DFT results

We ran HSE06 on r²SCAN geometries on an O atom (bonded to 1 In, 1 Ga and 1 Zn; 3.14 Å from the defect) at an O vacancy holding one H (charge -1; as H on metal; the missing O was bonded to 2 Ga and 1 Zn; nearest metals Ga at 1.6 Å, Zn at 1.7 Å, Ga at 2.1 Å, Ga at 3.1 Å and Zn at 3.5 Å) in amorphous InGaZnO4 (cooled at 3 K/ps) (remark: such values missed their lab check; a learned potential made the glass; it may ionize in a larger cell; metals trap two of the electrons, and in HSE06 such forms are almost never as stable as charge +1) and found that its oxygen-17 quadrupolar coupling C_Q is -3.46 MHz.